Simulation summary

ilmenite-type lithium niobate (R-3) (+2% (11-20) biaxial strain) was studied in optB88-vdW, where its calculated minimum direct energy gap equals 3.770 eV. As measured, unstrained LiNbO3 (R3c) has a smallest direct gap of 4.0 eV (single crystal, 298 K, direct transition).

Within DD-r2SCANH, Ba2SH2 (P-3m1) (at 6 GPa) is found to have a calculated minimum direct energy gap of 3.906 eV.

Within DFT-r2SCAN, SiGeO4 (P1) is found to have a calculated minimum direct energy gap of 5.213 eV.

Sc2FeRuIn2 (Amm2) was studied in N12-SX, where its calculated minimum direct energy gap equals 0.956 eV.